Calculated properties

Zn₂Al₂O₅ (space group P6₃/mmc) by r2SCAN → magnetic moment per atom 0.00 μB/atom
NaMg₄ (space group I4/m) by r2SCAN → magnetic moment per atom 0.00 μB/atom
Co₃WN₅ (space group Cm) by r2SCAN → magnetic moment per atom 0.00 μB/atom
Ti4Cr2AlSn (space group P-4m2) by PBEsol → magnetic moment per atom 0.12 μB/atom
Ca₂Cu₃Mn₃Ti₂Tc₆O₂₄ (space group P2) by r²SCAN+U → magnetic moment per atom 0.20 μB/atom
Ag2HgZnBr4 (space group I-42m) by r2SCAN → magnetic moment per atom 0.00 μB/atom
CsAgF₆ (space group R3̄) by HSE06 → magnetic moment per atom 0.00 μB/atom
Li₈AsCl₅ (space group C2/m) by r²SCAN+rVV10 → magnetic moment per atom 0.00 μB/atom
LuMnO₂(BO₃) (space group P1̄) by r²SCAN+U → magnetic moment per atom 0.00 μB/atom
Bi₂O₃ (bismuth oxide) (space group P2₁2₁2₁) by r2SCAN → magnetic moment per atom 0.00 μB/atom
BaSn₂AsN (space group Pna2₁) by r2SCAN → magnetic moment per atom 0.00 μB/atom
TaSe (space group R3̄m) by r²SCAN+rVV10 → magnetic moment per atom 0.00 μB/atom
PtGe₃ (space group C2/m) by r2SCAN → magnetic moment per atom 0.00 μB/atom
NbPTe₃Se (space group C2/c) by r²SCAN+rVV10 → magnetic moment per atom 0.00 μB/atom
Cu4MoO5 (space group P21) by r2SCAN → magnetic moment per atom 0.00 μB/atom
Nb₃C₃Sb (space group P2₁/m) by r2SCAN → magnetic moment per atom 0.00 μB/atom